DFT results

B2GP-PLYP-D3(BJ)//ωB97X-D3(BJ) gives the gas-phase ion-pair formation e⁻ + SnClI → SnI⁺ + Cl⁻ + e⁻ (remark: not checked against measurements) a thermochemical threshold energy at 0 K of 7.23 eV.